Simulation summary

* zinc blende SiC, carbon–hydrogen complex (C_{Si}–H_{i}), 3C polytype, charge +1, C3v symmetry, local vibrational mode: the 2nd highest of 4, 2-fold degenerate: r2SCAN meta-GGA (remark: may lie within the host's longitudinal optical band) fraction of the mode's kinetic energy localized on the defect's C atom 0.35, weight in the mode's kinetic energy distribution (KED) of a single C at 1.54 Å from the defect C, highest of 3 such atoms 0.08, 2nd largest fractional contribution to the kinetic energy of the mode among the 3 carbon atoms 1.54 Å from the defect's carbon atom 0.08, weight in the mode's kinetic energy distribution (KED) of a single C at 1.54 Å from the defect C, 3rd highest of 3 such atoms 0.08, kinetic energy fraction of the mode localized on a C neighbor at 1.09 Å from the defect H 0.07, fraction of the mode's kinetic energy localized on the defect's H atom 0.06
* zinc-blende InP (space group F-43m), C on P's site next to a vacancy of P, charge 0, C1 symmetry, local vibrational mode: the 2nd highest of 3: r2SCAN meta-GGA fraction of the mode's kinetic energy localized on the defect's C atom 0.95, mode kinetic energy fraction on In at 2.24 Å from the defect's C 0.02, angle between ⟨110⟩ and the displacement of the defect C atom 5 degrees
* wurtzite GaN (space group P63mc), As on N's site next to P on N's site, charge 0, C1 symmetry, local vibrational mode: the 3rd highest of 3, mainly a stretch of Ga-P, in a phonon gap: r2SCAN meta-GGA fraction of the mode's kinetic energy localized on the defect's P atom 0.74, kinetic energy fraction of the mode localized on a Ga neighbor at 2.19 Å from the defect P 0.15, kinetic energy fraction of the mode localized on a Ga neighbor at 2.18 Å from the defect P 0.05, kinetic energy fraction of the mode localized on a Ga neighbor at 2.20 Å from the defect P 0.03, polar angle θ of the displacement relative to c (defect P) 88 degrees
* GaAs, zinc–lithium complex (Zn_{Ga}–Li_{i}), charge 0, C2v symmetry, local vibrational mode: the highest of 3: r2SCAN meta-GGA fraction of the mode's kinetic energy localized on the defect's Li atom 0.88, proportion of the vibrational mode's kinetic energy carried by an As neighbour 2.47 Å away from the Li of the defect (greater share of 2 such neighbours) 0.04, KE(As)/KE(mode) for As at 2.47 Å from defect Li (lower ratio of 2 such atoms) 0.04, angle between ⟨110⟩ and the displacement of the defect Li atom 0 degrees